First-principles data

manganese gallium germanide (MnGaGe) in P4/nmm, no. 129; r2SCAN meta-GGA; largest atomic moment: 3.42 μB; magnetisation: 0.00 T; size of the spin polarisation at Fermi level: 0.00 %; lead of parallel spins over the best other order: -18 meV per magnetic atom [experimental value: ordered moment = 1.66 μB (Cu2Sb type, for Mn, M(I) site), saturation magnetisation = 0.417 T (293 K)]